With r2SCAN, we obtain for hexagonal LaZnIn in P6$_3$mc a minimum zinc–indium bond distance d$_{min}$ of 2.82 Å and a minimum lanthanum–zinc bond distance d$_{min}$ of 3.17 Å.
Calculations on orthorhombic Ca$_2$Ag$_5$Al$_5$ in Amm2 with r2SCAN yield a minimum silver–aluminum bond distance d$_{min}$ of 2.57 Å, a minimum calcium–silver bond distance d$_{min}$ of 3.25 Å and a minimum calcium–aluminum bond distance d$_{min}$ of 3.26 Å.
With r2SCAN+rVV10, we obtain for hexagonal Y$_6$IrTe$_2$ in P-62m a minimum yttrium–iridium bond distance d$_{min}$ of 2.83 Å and a minimum yttrium–tellurium bond distance d$_{min}$ of 3.22 Å.
With r2SCAN, we obtain for monoclinic LaCoGeSi in P2$_1$/m a minimum cobalt–silicon bond distance d$_{min}$ of 2.32 Å, a minimum cobalt–germanium bond distance d$_{min}$ of 2.42 Å and a minimum lanthanum–silicon bond distance d$_{min}$ of 3.03 Å.
Calculations on trigonal Sc$_4$Pt$_2$Ag$_3$ in P-3m1 with r2SCAN yield a shortest Ag–Ag distance of 2.68 Å, a minimum scandium–platinum bond distance d$_{min}$ of 2.74 Å and a minimum scandium–silver bond distance d$_{min}$ of 2.88 Å.
Calculations on Ba2In3Al5 in P-4m2 with r2SCAN yield a shortest Al–Al distance of 2.74 Å, a minimum indium–aluminum bond distance d$_{min}$ of 2.76 Å, a shortest In–In distance of 2.89 Å and a minimum barium–indium bond distance d$_{min}$ of 3.61 Å.
Calculations on rhombohedral Ag$_3$NpBr$_8$ in R-3m with r2SCAN+rVV10 yield a minimum silver–bromine bond distance d$_{min}$ of 2.68 Å and a minimum neptunium–bromine bond distance d$_{min}$ of 2.77 Å.
Calculations on tetragonal LaNi$_9$Si$_4$ in I4/mcm with r2SCAN yield a minimum nickel–silicon bond distance d$_{min}$ of 2.30 Å, a shortest Ni–Ni distance of 2.36 Å and a minimum lanthanum–nickel bond distance d$_{min}$ of 3.15 Å.